| Compound | Space group | Method | CIELAB lightness | CIELAB a* | CIELAB b* (+ yellow, − blue) | C*_ab |
|---|---|---|---|---|---|---|
| As1 Au1 Pd4 | C2/m, #12 | r2SCAN | 81 | 0.00 | 5 | 5 |
| Sc3IrGe3 | Cmcm | r2SCAN | 73 | -2 | 3 | 3 |